beta-Si3N4 (P63/m), interstitial Fe, charge +1, spin 3/2, about S6 symmetry, nucleus: N with 3 Si at 1.75 to 1.76 Å, 2.44 Å from the atom with the most spin, mean of 6 alike; r2SCAN on HSE06 geometries; ¹⁴N nuclear quadrupole coupling constant: -1.50 MHz; atomic spin population (Voronoi partitioning): 0.019 electrons